[OFR2] orthorhombic ZrGe (zirconium monogermanide) in Cmcm, -1.5% (001) biaxial strain: density of electronic states g(E) within roughly 0.2 eV on either side of the Fermi level = 0.351 states/eV per atom, ⟨vF⟩ = 4.036 10⁵ m/s, E_strain = 6.206 meV atom⁻¹, average in-plane stress (tensile positive) = -3.566 GPa